Simulation summary

[r2SCAN] rhombohedral Ni3Cu3Al2 (space group R3m, No. 160): density of states within about 0.4 eV of the Fermi level = 0.518 states/eV per atom
[LAK] Hf4NbVGe4 (space group P4/m): density of states within about 0.4 eV of the Fermi level = 0.472 states/eV per atom
[r2SCAN+SOC] monoclinic Y6As3TeS2 (space group C2/m, No. 12): density of states within about 0.4 eV of the Fermi level = 0.325 states/eV per atom
[r2SCAN] rhombohedral MgLaPd2 (space group R-3m, No. 166), neutral Pd vacancy, supercell size: 64 atoms: density of states within about 0.4 eV of the Fermi level = 0.445 states/eV per atom
[PBEsol] tetragonal Hf2MnFeIr2Al2 (space group P-4m2, No. 115): density of states within about 0.4 eV of the Fermi level = 0.649 states/eV per atom, spin polarisation near the Fermi level = -53.98 %, largest spin moment on one atom = 1.007 μB
[LDA] tetragonal americium (space group I4/mmm, No. 139), neutral C at an interstitial site, supercell size: 32 atoms: density of states within about 0.4 eV of the Fermi level = 2.207 states/eV per atom, spin polarisation near the Fermi level = 0.03 %, net spin moment of the cell = 0.405 μB, largest spin moment on one atom = 6.062 μB
[HSE06] triclinic CsNiAs (space group P-1, No. 2): density of states within about 0.4 eV of the Fermi level = 0.344 states/eV per atom
[N12] TiW2Al5 (space group P4/mmm), neutral Al-on-W antisite (next to 12 Al), 32-atom cell: density of states within about 0.4 eV of the Fermi level = 0.542 states/eV per atom
[HSE12s] hexagonal TaNb7N8 (space group P-6m2, No. 187): density of states within about 0.4 eV of the Fermi level = 0.142 states/eV per atom, energy of mixing from NbN and TaN in the P63/mmc structure = -2.505 meV/atom
[r2SCAN+rVV10] cubic Ni4AuS8 (space group F-43m, No. 216): density of states within about 0.4 eV of the Fermi level = 0.508 states/eV per atom
[HSE06] tetragonal CaMg4Pd2 (space group P4_2/mnm, No. 136): density of states within about 0.4 eV of the Fermi level = 0.360 states/eV per atom
[PBEsol] tetragonal Ni3Cu (space group I4/mmm, No. 139), neutral Ni vacancy (site 2 of 3), supercell size: 32 atoms: density of states within about 0.4 eV of the Fermi level = 1.471 states/eV per atom, spin polarisation near the Fermi level = -48.37 %, net spin moment of the cell = 11.66 μB, largest spin moment on one atom = 0.620 μB
[HSE06] monoclinic Ru5Pt7 (space group Cm, No. 8), neutral Ru vacancy (site 1 of 5), supercell size: 36 atoms: density of states within about 0.4 eV of the Fermi level = 0.708 states/eV per atom
[r2SCAN] TaMoS2Te2, W substituting for Ta in a sheet, 1 in 6: density of states within about 0.4 eV of the Fermi level = 0.505 states/eV per atom
[r2SCAN] orthorhombic LaScNi10 (space group Pmmm, No. 47), neutral B at an interstitial site, supercell size: 24 atoms: density of states within about 0.4 eV of the Fermi level = 0.883 states/eV per atom, spin polarisation near the Fermi level = -43.30 %, net spin moment of the cell = 5.908 μB, largest spin moment on one atom = 0.552 μB
[r2SCAN] orthorhombic Ti3Nb2Ru6Al (space group Pmm2, No. 25), Ta on the Ti site (next to 8 Ru), 1 in every 6 substituted (remark: doubtful: the average over energy may be far from the value at the Fermi level itself, and can even change the other way): density of states within about 0.4 eV of the Fermi level = 0.605 states/eV per atom
[PBEsol] monoclinic Nb3CrFe8 (space group Cm, No. 8), Co on the Fe site (site 1 of 4), 1 in every 24 substituted (remark: doubtful): density of states within about 0.4 eV of the Fermi level = 1.308 states/eV per atom, spin polarisation near the Fermi level = -4.83 %, net spin moment of the cell = 14.65 μB, largest spin moment on one atom = 2.353 μB
[r2SCAN] orthorhombic Ti5Ru6Sb (space group Immm, No. 71) (remark: doubtful: the average over energy may be far from the value at the Fermi level itself, and can even change the other way): density of states within about 0.4 eV of the Fermi level = 0.597 states/eV per atom
[HSE06] monoclinic W2HfTiSi2Ge6 (space group C2, No. 5): density of states within about 0.4 eV of the Fermi level = 0.244 states/eV per atom
[r2SCAN] monoclinic Ru3PtPd2Si3 (space group Pm, No. 6), neutral Ru-on-Si antisite defect (site 3 of 3), supercell size: 36 atoms: density of states within about 0.4 eV of the Fermi level = 0.655 states/eV per atom
[HSE06] tetragonal TiNb2TaC4 (space group P4/mmm, No. 123): density of states within about 0.4 eV of the Fermi level = 0.301 states/eV per atom
[HSE06] Sc3CoIn2 (space group P4/mmm), neutral In-on-Co antisite, 24-atom cell: density of states within about 0.4 eV of the Fermi level = 0.364 states/eV per atom, spin polarisation near the Fermi level = 2.08 %, net spin moment of the cell = 1.879 μB, largest spin moment on one atom = 1.892 μB
[HSE06] tetragonal TaW5Mo2 (space group I4/mmm, No. 139), neutral W-on-Mo antisite defect, supercell size: 32 atoms: density of states within about 0.4 eV of the Fermi level = 0.326 states/eV per atom
[OFR2] tetragonal Ag25Ge2 (space group I4/mmm, No. 139), dopant pair: middle (remark: doubtful): density of states within about 0.4 eV of the Fermi level = 0.267 states/eV per atom
[HISS] cubic VZn7 (space group Fm-3m, No. 225), neutral Zn-on-vanadium antisite defect, supercell size: 32 atoms: density of states within about 0.4 eV of the Fermi level = 0.253 states/eV per atom, spin polarisation near the Fermi level = -15.85 %, largest spin moment on one atom = 2.755 μB
[optB86b-vdW] Hf3TiN (space group Amm2): density of states within about 0.4 eV of the Fermi level = 0.782 states/eV per atom
[vdW-DF2] tetragonal SrCuSi3 (space group I4mm, No. 107), In on the Si site (5-fold site), 1 in every 27 substituted: density of states within about 0.4 eV of the Fermi level = 0.270 states/eV per atom
[r2SCAN] orthorhombic HfW2TiO8 (space group Imm2, No. 44), neutral O vacancy (site 1 of 4), supercell size: 36 atoms: density of states within about 0.4 eV of the Fermi level = 0.339 states/eV per atom
[r2SCAN+D3(BJ)] Nb5B2As (space group Fmmm), neutral Nb vacancy (3-fold site), 32-atom cell: density of states within about 0.4 eV of the Fermi level = 0.364 states/eV per atom
[r2SCAN] tetragonal NbVGe2Sb2 (space group P4mm, No. 99): density of states within about 0.4 eV of the Fermi level = 0.278 states/eV per atom
[HSE06] orthorhombic WMo (space group Amm2, No. 38): density of states within about 0.4 eV of the Fermi level = 0.423 states/eV per atom
[HSE06] Sc4C2F3, N substituting for C in a sheet, 1 in 8: density of states within about 0.4 eV of the Fermi level = 0.237 states/eV per atom